{"formula": "RbAlPH", "sg": "P63mc, #186", "case": "biaxially strained by +3% in the (0001) plane", "xc": "r²SCAN", "strain energy [meV/atom]": 13.11, "average in-plane normal stress (+ tensile, − compressive) [GPa]": 3.079}
{"formula": "HfIrCu", "sg": "Cmcm", "case": "-0.8% biaxial strain in the (010) plane", "xc": "PET-OMat-S (machine-learned potential)", "strain energy [meV/atom]": 1.642, "average in-plane normal stress (+ tensile, − compressive) [GPa]": -2.083}
{"formula": "Ca2AuO2Br", "sg": "R-3m", "case": "-3% biaxial strain in the (0001) plane", "xc": "GGA-PBEsol", "strain energy [meV/atom]": 14.25, "average in-plane normal stress (+ tensile, − compressive) [GPa]": -4.046}
{"formula": "YGaCO", "sg": "R-3m, #166", "case": "uniaxial [1-100] strain of -3%", "xc": "CHGNet 0.3.0 (machine-learned potential)", "strain energy [meV/atom]": 5.526, "σ (uniaxial, tension positive) [GPa]": -4.305}
{"formula": "Au", "case": "uniaxial [001] strain of -1.5%", "xc": "r²SCAN+SOC", "remark": "doubtful: the k-mesh, or the interpolation on it, may be too coarse", "strain energy [meV/atom]": -0.553, "σ (uniaxial, tension positive) [GPa]": 0.085}
{"formula": "AcAgOSe", "sg": "P4/nmm, #129", "case": "biaxially strained by +1% in the (110) plane", "xc": "r²SCAN", "strain energy [meV/atom]": 1.525, "average in-plane normal stress (+ tensile, − compressive) [GPa]": 1.130}
{"formula": "TiSiO4", "sg": "F-43m", "case": "-1.5% biaxial strain in the (001) plane", "xc": "rigid-ion Morse (force field)", "strain energy [meV/atom]": 2.571, "average in-plane normal stress (+ tensile, − compressive) [GPa]": -1.385}
{"formula": "InAl2P2As", "sg": "I-4m2, #119", "case": "uniaxial [110] strain of -1.2%", "xc": "GFN1-xTB (tight binding)", "strain energy [meV/atom]": 0.568, "σ (uniaxial, tension positive) [GPa]": -0.658}
{"formula": "B2NP", "sg": "P3m1, #156", "case": "biaxially strained by +1% in the (10-10) plane", "xc": "GFN1-xTB (tight binding)", "strain energy [meV/atom]": 3.134, "average in-plane normal stress (+ tensile, − compressive) [GPa]": 5.477}
{"formula": "CsNa2BiBr6 (cesium sodium bismuth bromide)", "sg": "R3, #146", "case": "ε_biax = +2.4% in the (0001) plane, all other strains zero", "xc": "WC", "strain energy [meV/atom]": 3.485, "average in-plane normal stress (+ tensile, − compressive) [GPa]": 0.612}
{"formula": "Ca2MgN2", "sg": "C2/m", "case": "-1% biaxial strain in the (001) plane", "xc": "LDA", "strain energy [meV/atom]": 1.730, "average in-plane normal stress (+ tensile, − compressive) [GPa]": -1.692}
{"formula": "ordered CdSe0.6Te0.4", "sg": "R3m, #160", "case": "uniaxial [0001] strain of +0.75%", "xc": "r²SCAN", "strain energy [meV/atom]": 0.311, "σ (uniaxial, tension positive) [GPa]": 0.423}
{"formula": "ZrS3 (zirconium sulfide)", "sg": "P21/m, #11", "case": "uniaxial [100] strain of -1%", "xc": "GFN1-xTB (tight binding)", "remark": "doubtful: it relaxed to a cell whose proportions differ from the given one's by over 8%", "strain energy [meV/atom]": 0.637, "σ (uniaxial, tension positive) [GPa]": -1.113}
{"formula": "ordered Mg0.75Hg0.25S", "sg": "P-43m, #215", "case": "biaxially strained by +3% in the (110) plane", "xc": "r²SCAN", "strain energy [meV/atom]": 12.66, "average in-plane normal stress (+ tensile, − compressive) [GPa]": 2.888}
{"formula": "Ca3CdO4", "sg": "Pmmm", "case": "-1.5% biaxial strain in the (001) plane, other dimensions held", "xc": "GGA-PBEsol", "strain energy [meV/atom]": 5.693, "average in-plane normal stress (+ tensile, − compressive) [GPa]": -4.718}
{"formula": "beta-Ga2O3", "sg": "C2/m, #12", "case": "biaxially strained by +1.5% in the (010) plane", "xc": "PET-OMAD-S (machine-learned potential)", "strain energy [meV/atom]": 5.038, "average in-plane normal stress (+ tensile, − compressive) [GPa]": 4.971}
{"formula": "In3Ga2AsSb4", "sg": "R3m", "case": "-2.25% uniaxial strain along [0001]", "xc": "LDA", "strain energy [meV/atom]": 4.072, "σ (uniaxial, tension positive) [GPa]": -1.928}
{"formula": "RbBa2TaO5", "sg": "Immm", "case": "+1.6% biaxial strain in the (010) plane, other dimensions held", "xc": "r²SCAN+D3(BJ)", "strain energy [meV/atom]": 6.813, "average in-plane normal stress (+ tensile, − compressive) [GPa]": 3.721}
{"formula": "ordered Hg0.6Zn0.4Te", "sg": "I-4m2, #119", "case": "uniaxial [001] strain of +2.4%", "xc": "r²SCAN", "strain energy [meV/atom]": 1.762, "σ (uniaxial, tension positive) [GPa]": 0.744}
{"formula": "In2Al2PAs3", "sg": "P3m1", "case": "+2.4% biaxial strain in the (10-10) plane, other dimensions held", "xc": "PET-MAD-S 1.6 (machine-learned potential)", "strain energy [meV/atom]": 13.56, "average in-plane normal stress (+ tensile, − compressive) [GPa]": 3.452}
{"formula": "Pb3SnSe3Te", "sg": "R3m", "case": "-2% biaxial strain in the (0001) plane", "xc": "r²SCAN+rVV10", "strain energy [meV/atom]": 5.564, "average in-plane normal stress (+ tensile, − compressive) [GPa]": -1.517}
{"formula": "In4P2AsSb", "sg": "P3m1", "case": "-2% biaxial strain in the (0001) plane", "xc": "r²SCAN", "strain energy [meV/atom]": 8.964, "average in-plane normal stress (+ tensile, − compressive) [GPa]": -2.579}
{"formula": "GeTiO4", "sg": "Cc, #9", "case": "ε_biax = +2% in the (100) plane, all other strains zero", "xc": "r²SCAN", "strain energy [meV/atom]": 0.833, "average in-plane normal stress (+ tensile, − compressive) [GPa]": 0.399}
{"formula": "Ag2CdGeSe2Te2", "sg": "C2, #5", "case": "uniaxial [010] strain of +0.5%", "xc": "BLYP", "strain energy [meV/atom]": 0.047, "σ (uniaxial, tension positive) [GPa]": 0.105}
{"formula": "beta-cristobalite SiO2", "sg": "I-42d, #122", "case": "uniaxial [100] strain of +1%", "xc": "Tersoff (force field)", "strain energy [meV/atom]": 0.366, "σ (uniaxial, tension positive) [GPa]": 0.752}
{"formula": "B1 MgSe", "case": "ε_biax = -3% in the (001) plane, all other strains zero", "xc": "WC", "strain energy [meV/atom]": 20.73, "average in-plane normal stress (+ tensile, − compressive) [GPa]": -5.858}
{"formula": "Nb-Cr compound Nb6Cr", "sg": "C2/m, #12", "case": "uniaxial [100] strain of +1%", "xc": "SevenNet-l3i5 (machine-learned potential)", "strain energy [meV/atom]": 0.349, "σ (uniaxial, tension positive) [GPa]": 0.626}
{"formula": "Pb5SnTe6", "sg": "C2/m", "case": "+2.25% biaxial strain in the (100) plane, other dimensions held", "xc": "GGA-PBEsol", "strain energy [meV/atom]": 9.934, "average in-plane normal stress (+ tensile, − compressive) [GPa]": 2.040}
{"formula": "SrCaZn2Cl8", "sg": "I-4", "case": "+5.4% shear strain between [001] and [110]", "xc": "r²SCAN", "strain energy [meV/atom]": 2.956, "shearing stress [GPa]": 0.711}
{"formula": "Ag2ZnSiSSe3", "sg": "Cm", "case": "-2.4% biaxial strain in the (100) plane, other dimensions held", "xc": "r²SCAN+D3(BJ)", "strain energy [meV/atom]": 11.89, "average in-plane normal stress (+ tensile, − compressive) [GPa]": -3.543}
{"formula": "Ca2N2S", "sg": "C2/c", "case": "+0.8% uniaxial strain along [010]", "xc": "SevenNet-l3i5 (machine-learned potential)", "strain energy [meV/atom]": 0.123, "σ (uniaxial, tension positive) [GPa]": 0.286}
{"formula": "ordered Mg0.5Cd0.5Te", "sg": "P-4m2, #115", "case": "biaxially strained by -1.2% in the (001) plane", "xc": "LAK", "strain energy [meV/atom]": 1.259, "average in-plane normal stress (+ tensile, − compressive) [GPa]": -0.458}